According to binary-encounter-Bethe (BEB) theory on G0W0 levels//ωB97X-D3(BJ), gaseous TeHI (name: hydridoiodotellurium) (remark: this method missed its lab check) has a σ_max (total electron-impact ionization) of 11.8 Å².
According to binary-encounter-Bethe (BEB) theory on G0W0 levels//ωB97X-D3(BJ), gaseous pyrazole (remark: this method missed its lab check) has a σ_max (total electron-impact ionization) of 11.0 Å².
At the binary-encounter-Bethe (BEB) theory on Hartree-Fock orbitals with an ωB97M-V threshold level, gaseous Sc(OH)(OEt)2 (name: diethoxo(hydroxo)scandium) (remark: not checked against measurements) shows a σ_max (total electron-impact ionization) of 18.8 Å² and an electron energy at the peak of the ionisation cross section of 84 eV.
At the binary-encounter-Bethe (BEB) theory on Hartree-Fock orbitals with an ωB97M-V threshold level, gaseous SiH2Ph (name: dihydrido(phenyl)silicon) (remark: this method missed its lab check) shows a σ_max (total electron-impact ionization) of 16.4 Å².
According to binary-encounter-Bethe (BEB) theory on G0W0 levels//ωB97X-D3(BJ), gaseous Ti(OMe)3(SMe) (name: (methanethiolato)trimethoxotitanium) (remark: not checked against measurements) has a σ_max (total electron-impact ionization) of 26.0 Å² and an electron energy at the peak of the ionisation cross section of 76 eV.
According to binary-encounter-Bethe (BEB) theory on Hartree-Fock orbitals with an ωB97M-V threshold, gaseous AlMe2(SiH3) (name: dimethyl(silyl)aluminium) (remark: this method missed its lab check) has a σ_max (total electron-impact ionization) of 13.8 Å².
At the binary-encounter-Bethe (BEB) theory on G0W0 levels//ωB97X-D3(BJ) level, gaseous CH2F (name: fluoromethyl radical) (remark: this method missed its lab check) shows a σ_max (total electron-impact ionization) of 3.83 Å².
At the binary-encounter-Bethe (BEB) theory on Hartree-Fock orbitals with an ωB97M-V threshold level, gaseous SrS (name: strontium monosulfide) (remark: this method missed its lab check) shows a σ_max (total electron-impact ionization) of 14.4 Å².
According to binary-encounter-Bethe (BEB) theory on G0W0 levels//ωB97X-D3(BJ), gaseous ZnHBr (name: bromohydridozinc) (remark: this method missed its lab check) has a σ_max (total electron-impact ionization) of 7.70 Å².
According to binary-encounter-Bethe (BEB) theory on Hartree-Fock orbitals with an ωB97M-V threshold, gaseous Si(OH) (name: hydroxosilicon) (remark: this method missed its lab check) has a σ_max (total electron-impact ionization) of 5.62 Å².
According to binary-encounter-Bethe (BEB) theory on Hartree-Fock orbitals with an ωB97M-V threshold, gaseous P(tBu)Cl2 (name: (tert-butyl)dichlorophosphine) (remark: this method missed its lab check) has a σ_max (total electron-impact ionization) of 19.5 Å².
According to binary-encounter-Bethe (BEB) theory on G0W0 levels//ωB97X-D3(BJ), gaseous Al(O2CH) (name: (formato)aluminium) (remark: this method missed its lab check) has a σ_max (total electron-impact ionization) of 8.16 Å².